According to r2SCAN+rVV10, a surface Al atom (bonded to 3 O, and to N of the adsorbate; 0.3 Å above the adsorbate-free surface's top heavy atom) beside intact adsorbed SiH2(NMe2)2 on clean α-Al2O3(0001) slab (coverage 0.73 per nm²) (remark: partly dissociated, with a bond stretched by over 18%; a bond of the surface opens) has a shortest Al–O bond of 1.73 angstrom, a maximum bond distance r_max(Al–O) of 1.74 angstrom and an Al(surface)-N(adsorbate) bond distance of 1.89 angstrom.